Simulation summary

bare Ru(0001) versus amorphous TiO2 with 4.1 OH per nm², initial uptake of tricarbonyl(trimethylenemethane)ruthenium after the inhibitor 3-hexyne (100 Pa; a layer with a one-molecule gap in each cell wherever it stays), precursor at 10 Pa
functional: transition-state theory on rev-vdW-DF2//r2SCAN+rVV10 (no better than guessing on published processes)
remark: this method missed its lab check on sticking probabilities; first steps on ideal surfaces, not a film's selectivity; one patch of a glass that a learned potential made; the limits are for a further step that takes 1 s or no time; this approach missed its lab check on selectivity; uptake on Ru(0001) is rough; uptake on TiO2 is rough
lower limit of log10 of the uptake rate on Ru(0001) over that on TiO2 (350 °C): -4.0
upper limit of log10 of the uptake rate on Ru(0001) over that on TiO2 (350 °C): -1.5